DFT results

| compound | symmetry | case | theory | remark | result |
|---|---|---|---|---|---|
| tetragonal YC2 | I4/mmm | (001) surface, 15.4 Å film | r2SCAN+rVV10 | - | density of states within about 0.2 eV of the Fermi level 0.302 states/eV per atom |
| YRuSn3 | I4mm | (100) surface, 4.7 Å film | LDA | doubtful: the cells may differ in a second way, such as a distortion that only some of them made, so their differences needn't come from the stated change | density of states within about 0.2 eV of the Fermi level 0.600 states/eV per atom |
| Ti6N2O | P-31m | - | PBEsol | - | density of states within about 0.2 eV of the Fermi level 0.921 states/eV per atom; elastic constant C11 388.9 GPa; elastic constant C12 78.20 GPa; elastic constant C13 94.02 GPa; elastic constant C33 395.6 GPa; elastic constant C44 21.92 GPa |
| WMo2Ge6(010) | Fmmm | 8.2 Å slab | MS1 | - | density of states within about 0.2 eV of the Fermi level 0.626 states/eV per atom |
| Zr2Ni2Sb | P4/mbm | - | PBEsol | - | density of states within about 0.2 eV of the Fermi level 0.500 states/eV per atom; shear modulus (Hill average) 59.13 GPa; Young's modulus (Hill average) 156.7 GPa; elastic constant C11 236.8 GPa; elastic constant C12 98.97 GPa; elastic constant C13 122.2 GPa |
| IrNi5(10-10) | P-62m | 11.3 Å slab | r2SCAN | - | density of states within about 0.2 eV of the Fermi level 1.123 states/eV per atom; spin polarisation near the Fermi level -71.46 %; largest spin moment on one atom 0.952 μB |
| Pd2Ga2Al | - | (10-10) surface slab, ~11 Å thick, indexed on the ordered crystal's axes, outermost Ga replaced by Zn | PBEsol | - | density of states within about 0.2 eV of the Fermi level 0.421 states/eV per atom |
| YPtPdIn(110) | F-43m | 11.8 Å slab | HSE06 | - | density of states within about 0.2 eV of the Fermi level 0.450 states/eV per atom |